Formula	Functional	Remark	Log10 of the forward rate constant in s⁻¹ (200 °C, per site at unit coverages)	Log10 of the forward rate constant in s⁻¹ (300 °C, per site at unit coverages)	Log10 of the forward rate constant in s⁻¹ (400 °C, per site at unit coverages)	Log10 of the backward rate constant in s⁻¹ (300 °C, per site at unit coverages)
reaction Ir(C2H4)2(Cp)* + O* → Ir(cyclo[CCHCHCHCH])(C2H4)2* + OH* on Ir(111)	harmonic transition-state theory on r2SCAN+rVV10//rev-vdW-DF2	the same calculation in rev-vdW-DF2 missed its lab check on barriers; a lower path, on which other bonds change too, may exist	6.1	7.3	8.2	-15.9